Simulation summary

Formula & Theory & Remark & Mo-N distance in the transition state (breaking bond) [Å] & N-H distance in the transition state (forming bond) [Å] & Magnitude of the transition state's imaginary frequency (rigid slab) [cm-1] & Net Bader charge on the adsorbate in the transition state [e] & Zero-point correction to the forward barrier [eV] \\
\hline
reaction Mo(N(CH3)2)N* + H* → MoN* + HN(CH3)2* on Mo/N-terminated β-Mo2N(001) & rev-vdW-DF2 & the saddle is only one stage's, and another may be higher; DFT didn't follow the whole path & 2.37 & 1.34 & 1234 & -0.58 & 0.02 \\